Computed values

Crystal  Space group  Theory  Remark  Enthalpy of mixing ΔH_mix from the P21/m end members HfZrO4 and HfSnO4 [meV per atom]
Hf2ZrSnO8  Pm  WC  doubtful: it includes the strain energy of another functional's geometry  9.544